Within PBE0-D3(BJ) on r2SCAN+rVV10 geometries, one triplet O2 molecule in amorphous SiOₓ with x = 1.5 (modelled as Si44O66) (remark: not checked against measurements; the glass is a bond-switching model; the search can miss sites where the gas takes an electron or reacts) is found to have an E_sol (most stable site, vs. free gas, < 0 if bound, median of 5 cells) of -0.19 eV.